Q: What does r²SCAN with HSE06 band edges give for the point defect N_{O} in orthorhombic MgScGaO4 in No. 74 (crystallographic site 8i, (x, y, z) = (0.24, 0.25, 0.0))?
A: The (+/0) level relative to the valence band maximum is 1.35 eV, the donor ionization energy (+/0) is 3.43 eV, the acceptor ionization energy (0/−) is 2.27 eV and the (0/−) level's depth below the conduction band minimum is 2.51 eV.

Q: What does PBE0 give for Mg on Zr's site next to Mg on Zr's site in monoclinic ZrO2 in P21/c?
A: The (2−/4−) level relative to the valence band maximum is 2.33 eV.

Task: estimate the DD-RSH-CAM result for the point defect Br_{Te} in orthorhombic ZrGeTe4 in No. 36 (crystallographic site 4a located at 0, 0.22, 0.42) (remark: further charges may be stable).
Answer: (+/0) level relative to the valence band maximum 0.66 eV and donor ionization energy (+/0) 0.02 eV

Q: What does HSE give for Cd vacancy in Cd2ZnTe2Se in Cmc21 (remark: further charges may be stable)?
A: The (2+/0) level relative to the valence band maximum is 0.28 eV, the (2+/0) level's depth below the conduction band minimum is 1.46 eV, the (0/2−) level relative to the valence band maximum is 0.67 eV and the (0/2−) level's depth below the conduction band minimum is 1.07 eV.

Task: estimate the r²SCAN with HSE06 band edges result for the point defect S_{As} in tetragonal MgAs4 in No. 92 (Wyck. 8b, frac. coords. 0.02 0.9 0.13).
Answer: (+/0) level relative to the valence band maximum 0.93 eV, donor ionization energy (+/0) 0.54 eV, acceptor ionization energy (0/−) 1.29 eV and (0/−) level's depth below the conduction band minimum 0.18 eV

Q: What does r²SCAN+rVV10 with HSE06 band edges give for the point defect Cl_{O} in monoclinic Bi(HSeO3)(SeO3) in No. 9 (crystallographic site 4a located at 0.24, 0.23, 0.13)?
A: The (+/0) level relative to the valence band maximum is 2.33 eV, the donor ionization energy (+/0) is 2.55 eV, the acceptor ionization energy (0/−) is 2.50 eV and the (0/−) level's depth below the conduction band minimum is 2.38 eV.

Task: estimate the HSE result for a nearest-neighbor W_{Hf}–Mg_{Hf} pair in monoclinic HZO (HfZrO4) in No. 7 (ordered arrangement of the alloy atoms) (remark: the host may rearrange around Mg_Hf–W_Hf(+2)).
Answer: (2+/+) level relative to the valence band maximum 0.76 eV and (2+/+) level's depth below the conduction band minimum 4.82 eV

Q: What does r²SCAN with HSE06 band edges give for the point defect V_{O} in wadsleyite (magnesium orthosilicate) in No. 74 (Wyckoff position 4e at (0, 0.25, 0.78)) (remark: further charges may be stable)?
A: The (2+/+) level relative to the valence band maximum is 2.76 eV, the (2+/+) level's depth below the conduction band minimum is 3.87 eV, the (+/0) level relative to the valence band maximum is 4.28 eV and the donor ionization energy (+/0) is 2.35 eV.